Simulation summary

Within CCSD(T)//ωB97X-D3(BJ), gaseous CoClBr2 (name: dibromochlorocobalt) (remark: not checked against measurements) is found to have a vertical ionization energy of 10.62 eV, an adiabatic ionization energy (the cation is rearranged) of 9.95 eV and an adiabatic electron affinity of 4.41 eV. gaseous Ir(dmae) (name: (2-dimethylaminoethoxo)iridium) was studied in r2SCAN-D4//ωB97X-D3(BJ) (remark: not checked against measurements), where its vertical ionization energy equals 6.06 eV, its adiabatic ionization energy equals 5.95 eV and its vertical electron affinity equals 0.38 eV. Within CCSD(T)//ωB97X-D3(BJ), gaseous CrO2Cl2 (name: dichlorodioxochromium) (remark: not checked against measurements; spin-contaminated) is found to have a vertical ionization energy of 12.32 eV. Within PBE0-D3(BJ)//ωB97X-D3(BJ), gaseous [GaF3]2 (name: gallium trifluoride dimer) is found to have a vertical ionization energy of 13.90 eV. gaseous EtPO3H2 (name: ethylphosphonic acid) was studied in ωB97M-V//ωB97X-D3(BJ), where its vertical ionization energy equals 10.79 eV. gaseous Si(nPr)(OMe) (name: methoxo(propyl)silicon) was studied in CCSD(T)//ωB97X-D3(BJ) (remark: not checked against measurements), where its vertical ionization energy equals 8.19 eV, its adiabatic ionization energy equals 7.73 eV, its adiabatic electron affinity equals 0.17 eV and its anion vertical detachment energy equals 0.35 eV. Within ωB97M-V//ωB97X-D3(BJ), gaseous ZnCl(NC4H8) (name: chloro(pyrrolidino)zinc) (remark: not checked against measurements) is found to have a vertical ionization energy of 8.00 eV, an adiabatic ionization energy of 7.58 eV, an adiabatic electron affinity of 0.58 eV and an anion vertical detachment energy of 1.82 eV. Within ωB97M-V//ωB97X-D3(BJ), gaseous CoOI2 (name: diiodooxocobalt) (remark: not checked against measurements; the double hybrid and the other functionals disagree; a ground state's spin is unsure) is found to have a vertical ionization energy of 9.10 eV. Within CCSD(T)//ωB97X-D3(BJ), gaseous N2F4 (name: tetrafluorohydrazine) is found to have a vertical ionization energy of 12.88 eV and an adiabatic ionization energy of 11.68 eV. Within B2GP-PLYP-D3(BJ)//ωB97X-D3(BJ), gaseous ZnH(SiH3) (name: hydrido(silyl)zinc) (remark: not checked against measurements) is found to have a vertical ionization energy of 9.52 eV, an adiabatic ionization energy of 8.95 eV, an adiabatic electron affinity of -0.02 eV and an anion vertical detachment energy of 0.64 eV. Within B2GP-PLYP-D3(BJ)//ωB97X-D3(BJ), gaseous GaH3(PH3) (name: trihydrido(phosphine)gallium) (remark: not checked against measurements) is found to have a vertical ionization energy of 10.16 eV, an adiabatic ionization energy (the cation is in loosely held pieces) of 8.07 eV, an adiabatic electron affinity (the anion is rearranged) of -0.03 eV and an anion vertical detachment energy (the anion is rearranged) of 2.28 eV. gaseous ZnEt(NCO) (name: ethyl(isocyanato)zinc) was studied in r2SCAN-D4//ωB97X-D3(BJ) (remark: not checked against measurements), where its vertical ionization energy equals 9.73 eV, its adiabatic ionization energy equals 9.33 eV, its adiabatic electron affinity equals 0.36 eV and its anion vertical detachment energy equals 1.41 eV.